{"compound": "polar orthorhombic (Pca21) HfO2 with Al on 6.25% of the cation sites, Ti on 3.12% of the cation sites and compensating vacancies on 1.56% of the O sites", "system": "stress-free, one quasi-random Hf29Al2TiO63 cell, single domain, axis 1 the long one and 3 along the polarization as counted from fluorite", "method": "PBEsol", "remark": "not checked against measurements", "piezoelectric stress constant e33 [C/m2]": -1.42, "piezoelectric stress constant e31 [C/m2]": -1.92, "piezoelectric stress constant e32 [C/m2]": -1.65, "piezoelectric stress constant e15 [C/m2]": -0.33, "piezoelectric stress constant e24 [C/m2]": 0.85}
{"compound": "a free-standing (100) film of 6 cation layers cut from monoclinic (P21/c) HfO2", "system": "with 1 × (O replaced by NH) on each face per 27 Å² cell", "method": "PBEsol on r2SCAN+rVV10 geometries", "remark": "not checked against measurements; sensitive to the arrangement of H", "magnitude of the vacuum potential step across the slab [eV]": 0.00}
{"compound": "gaseous LaHCl2⁺", "system": "doublet, cation of: dichlorohydridolanthanum", "method": "ωB97X-D3(BJ)", "zero point energy (ZPE) [eV]": 0.096}
{"compound": "CHCHCHCHC on Ru(10-15)", "method": "RPBE//rev-vdW-DF2", "remark": "the same calculation in rev-vdW-DF2 missed its lab check", "E_form using CH₄ gas and H₂ gas as references [eV]": 5.60}
{"compound": "parallel bilayer of WSi2N4 on MoSi2N4 with its upper layer shifted 5/12 of the cell's long diagonal from AbBcBbA AbBcBbA stacking", "system": "sites lettered from the bottom, anions in capitals, strained to a common lattice, AbBcBbA BcCaCcB is at 1/3", "method": "r2SCAN+rVV10", "remark": "not checked against measurements", "energy relative to AbBcBbA BcCaCcB stacking [meV per unit cell]": 7.00, "perpendicular distance between facing atomic planes of neighbouring layers [Å]": 3.044, "electrostatic potential step Δφ across the slab (vacuum above minus below) [mV]": 87.1}
{"compound": "SiO2 on Si(001) (model 2)", "system": "O atom (bonded to 2 Si at 1.62 to 1.64 Å with an angle of 145°; 3.4 Å from the defect's centre; 1.4 Å into the amorphous SiO2 from the interface) at a Si dangling bond (backed by three Si, a model of the Pb1 centre) (charge 0; spin moment 1 μB; 1.1 Å into the Si from the interface) in a stack", "method": "r2SCAN ΔSCF on HSE06 geometries", "remark": "atoms' shifts narrowly missed their lab check; one small model of the interface; the mean of any spin-split line", "O 1s BE shift (reference: mean peak position inside the amorphous SiO₂, defect absent) [eV]": -0.36}
{"compound": "amorphous InGaZnO4 (cooled at 270 K/ps)", "system": "O atom (bonded to 3 In and 2 Zn at 2.14 to 2.36 Å), defect-free, quenched sample 7", "method": "LAK on r2SCAN geometries", "remark": "such values missed their lab check; a learned potential made the glass", "¹⁷O quadrupolar coupling constant C_Q [MHz]": 1.72}
{"compound": "Ge:ZrO₂ in the antipolar Pbca phase, 12.5 cation% Ge", "system": "stress-free, one quasi-random Zr28Ge4O64 cell", "method": "r2SCAN+rVV10", "remark": "not checked against measurements; the monoclinic phase is strongly distorted", "energy difference from the monoclinic phase, E − E_monoclinic [meV per formula unit]": 62.6}
{"compound": "4H-SiC", "system": "aluminum substituting for carbon, on the 2b site with 4 Si neighbours at a mean 1.88 Å", "method": "DD-RSH-CAM", "remark": "this charge state isn't settled", "nearest-neighbour Al–C distance, charge state +5 [Å]": 1.97, "magnitude of the Al displacement from its lattice site for defect charge +5 [Å]": 1.61, "nearest-neighbour Al–C distance, charge state +4 [Å]": 2.00, "magnitude of the Al displacement from its lattice site for defect charge +4 [Å]": 1.55, "nearest-neighbour Al–C distance, charge state +3 [Å]": 2.06, "magnitude of the Al displacement from its lattice site for defect charge +3 [Å]": 1.45}
{"compound": "the aqueous cleavage of the Si-O bond of SiF3-OSO2OH (a cluster model of SiO2 in sulfuric acid) by HF2⁻", "system": "3 further explicit waters, etchant at 1 mol/L, associative path", "method": "ωB97M-V/SMD//B3LYP-D4", "remark": "this method missed its lab check; no saddle was found, so a constrained structure stands in for it", "electronic energy of transition state 1 (silicon–fluorine bond formation) referenced to the infinitely separated reactants [kJ mol⁻¹]": -124.3}
{"compound": "bare β-Si3N4(0001)", "system": "surface N atom (bonded to 3 Si, and to Hf of the adsorbate; 1.7 Å below the adsorbate-free surface's top heavy atom; one of 6 alike) beside the adsorbed product of the step HfCl3* → HfCl2* + Cl* (earlier: HfCl4 dissociates at its bond to Cl), coverage 0.67 per nm²", "method": "r2SCAN+rVV10", "remark": "the surface is metastable, as it has a lower form; the product may have lower forms", "shortest N–Si bond length [Å]": 1.75, "distance from N to its farthest bonded Si neighbor [Å]": 1.82, "bond length between surface N and adsorbate Hf [Å]": 2.43}
{"compound": "second transition state in the aqueous cleavage of the Si-Si bond of Si(OH)3-SiH3 (a cluster model of silicon) by OH⁻", "system": "4 further explicit waters, etchant at 1 mol/L, associative path; at this point: Si-Si breaks and H transfer", "method": "ωB97M-V/SMD//B3LYP-D4", "bond order (Wiberg) of the Si–Si linkage to the departing fragment": 0.39, "IAO charge on the central Si atom [e]": 1.78, "IAO partial charge of the leaving silicon atom [e]": -0.17}